DFT results

DFT (LDA) gives ZrN (space group P63/mmc) (remark: doubtful) an average Fermi velocity of 4.832 10⁵ m/s.
DFT (PBEsol) gives L11 CuNi an average Fermi velocity of 3.496 10⁵ m/s.
DFT (PBE) gives L12 TiPd3 (space group Pm-3m) an average Fermi velocity of 2.541 10⁵ m/s.